Simulation summary

SrPd4Pt in Cmmm | r2SCAN meta-GGA | DOS(E<sub>F</sub>) (with SOC) 0.86 per eV per atom
Sc<sub>2</sub>PtAuGe<sub>2</sub> in P3m1, trigonal | r2SCAN meta-GGA | DOS(E<sub>F</sub>) (with SOC) 0.28 per eV per atom
LaYAu<sub>3</sub> in Cmcm, orthorhombic | r2SCAN meta-GGA | DOS(E<sub>F</sub>) (with SOC) 0.75 per eV per atom
Pd<sub>2</sub>PtSn in F-43m, cubic | r2SCAN meta-GGA | DOS(E<sub>F</sub>) (with SOC) 0.42 per eV per atom
CoIr in P2/m, monoclinic | r2SCAN meta-GGA | DOS(E<sub>F</sub>) (with SOC) 1.04 per eV per atom | SOC-corrected cohesive energy 5.46 eV/atom
Ti<sub>4</sub>C<sub>2</sub>SbP in P-6m2, hexagonal | r2SCAN meta-GGA | DOS(E<sub>F</sub>) (with SOC) 0.55 per eV per atom
Y2Sb in P4/nmm | r²SCAN+rVV10 | DOS(E<sub>F</sub>) (with SOC) 0.62 per eV per atom
Sr<sub>3</sub>Ta<sub>2</sub>O<sub>7</sub> in I4/mmm, tetragonal | r2SCAN meta-GGA | DOS(E<sub>F</sub>) (with SOC) 0.20 per eV per atom
Pb<sub>2</sub>MgIrO<sub>6</sub> in P2<sub>1</sub>/c, monoclinic | r2SCAN meta-GGA | DOS(E<sub>F</sub>) (with SOC) 0.11 per eV per atom
NiPt<sub>3</sub> in Pmm2, orthorhombic | r2SCAN meta-GGA | DOS(E<sub>F</sub>) (with SOC) 1.06 per eV per atom | SOC-corrected cohesive energy 5.00 eV/atom
MgIr<sub>4</sub>Al<sub>3</sub> in P4/mmm, tetragonal | r2SCAN meta-GGA | DOS(E<sub>F</sub>) (with SOC) 0.14 per eV per atom | SOC-corrected cohesive energy 5.68 eV/atom
SrLa<sub>7</sub>Cu<sub>4</sub>Sn<sub>4</sub>O<sub>24</sub> in Pm, monoclinic | r2SCAN meta-GGA | DOS(E<sub>F</sub>) (with SOC) 0.19 per eV per atom